First-principles data

Calculations on the Σ7 (0001) twist grain boundary in hcp Zr with r²SCAN (remark: may include another fault beside the boundary) yield a shortest Zr-Zr contact of 2.85 angstrom.